First-principles data

At the HSE06 ΔSCF on r2SCAN+rVV10 geometries level, an N atom (bonded to H, N and C; donating an H bond to O) of intact adsorbed benzotriazole on pristine α-Al<sub>2</sub>O<sub>3</sub>(0001) (coverage 0.73 per nm²) (remark: its lab check passed, but had no case like this) shows a N 1s core-electron binding energy (CEBE) from the adsorbate-free substrate's vacuum level on a scale anchored to one measured line of 405.95 eV.

At the rev-vdW-DF2 level, the (110) face of orthorhombic nickel monosilicide (space group Pnma) (outer planes as cut: Si/Ni2/Si/Si at depths of 0.0/0.5/1.0/1.4 Å, axes: 5.2 × 3.4 × 5.6 Å) (remark: not checked against measurements) shows a workfunction of 4.9 eV. As measured, NiSi (Pnma) has a work function of 4.82 eV.